Simulation summary

AlH(CH₃)₂ adsorbed on Al/Cu-terminated η2-CuAl (001) (b < c < a axis convention) by rev-vdW-DF2 → shortest bond from adsorbate Al to surface Cu 2.65 Å, shortest bond from adsorbate Al to surface Al 2.65 Å, shortest bond from adsorbate C to surface Al 2.21 Å, shortest bond from adsorbate H to surface Al 1.72 Å, longest Al-C bond length within the adsorbate 2.15 Å, Al-H bond length within the adsorbate 1.74 Å
Al(CH3CH(CH2)CH3)2(iPr-amd) adsorbed on Al/Cu-terminated θ-CuAl2(101), iPr-amd: N,N'-diisopropylacetamidinate by rev-vdW-DF2 → shortest bond from adsorbate Al to surface Cu 2.51 Å, shortest bond from adsorbate Al to surface Al 3.02 Å, shortest bond from adsorbate C to surface Al 2.50 Å, shortest bond from adsorbate N to surface Al 2.01 Å, longest Al-C bond length within the adsorbate 2.02 Å, longest C-C bond length within the adsorbate 1.54 Å